A neutral C atom on P's site in clean InP(001) with the (2×4) mixed-dimer reconstruction (surface supercell of 2.77 nm²) was studied in r²SCAN+rVV10 (remark: this method missed its lab check; a carrier lies partly on the slab's underside), where its segregation energy from the seventh atomic layer to the third atomic layer (negative if favourable) equals -0.15 eV and its segregation energy from the seventh atomic layer to the fifth atomic layer (negative if favourable) equals -0.18 eV.
A neutral N atom on P's site in clean InP(001) with the (2×4) mixed-dimer reconstruction (surface supercell of 2.77 nm²) was studied in rev-vdW-DF2//r²SCAN+rVV10 (remark: r2SCAN+rVV10 missed its lab check), where its segregation energy from the seventh atomic layer to the third atomic layer (negative if favourable) equals -0.19 eV and its segregation energy from the seventh atomic layer to the fifth atomic layer (negative if favourable) equals -0.13 eV.